Computed values

crystal & space group & theory & remark & magnetic moment per atom [μ_B/atom] \\
\hline
Pd2YSb & Fm-3m & PBEsol & - & 0.0 \\
AlCo3O6 & R3 & r²SCAN & - & 0.0 \\
BiHgO2Cl & Cmcm & r2SCAN+rVV10 & - & 0.0 \\
Cu3Y2CaSi3 & Amm2 & r²SCAN & - & 0.0 \\
Hf2N2Po & P-3m1 & PBEsol & - & 0.0 \\
chromium oxybromide (CrOBr) & Pmmn & r2SCAN+U+rVV10 & the magnetic order is undecided & 1.0 \\
SbO(PO4) & C2/c & LDA & - & 0.0 \\
La2H2Se & P-3m1 & r²SCAN & - & 0.0 \\
Re5Si3 & I4/mcm & r²SCAN & - & 0.0 \\
IrCuO2 & P63/mmc & r²SCAN & - & 0.0 \\
Cu2ScGeSi & I4mm & r²SCAN & - & 0.0 \\
CsLuO2 & P21/m & r²SCAN & - & 0.0 \\
orthorhombic chromium monoboride & - & PBE & - & 0.0 \\
Ta4TiC5 & I4/m & r²SCAN & - & 0.0 \\
AuIr2Rh7 & P4/mmm & r²SCAN & - & 0.0 \\
PtSrP & I41md & r²SCAN & - & 0.0 \\